First-principles data

Compound & System & Theory & Remark & Result \\
\hline
gaseous SiS2 & name: silicon disulfide & ωB97M-V//ωB97X-D3(BJ) & not checked against measurements & vertical electron affinity 0.61 eV; adiabatic electron affinity 1.76 eV; anion vertical detachment energy 2.66 eV \\
gaseous CoCp & name: (cyclopentadienyl)cobalt & CCSD(T)//ωB97X-D3(BJ) & not checked against measurements & vertical electron affinity 0.82 eV \\
gaseous SnCl2I & name: dichloroiodotin & r2SCAN-D4//ωB97X-D3(BJ) & not checked against measurements; probably a little low, as the bonds to iodine come out too short & vertical electron affinity 3.13 eV; anion vertical detachment energy 4.13 eV \\
gaseous Ti(SH)2 & name: bis(sulfanyl)titanium & B2GP-PLYP-D3(BJ)//ωB97X-D3(BJ) & not checked against measurements; spin-contaminated & vertical electron affinity 0.96 eV \\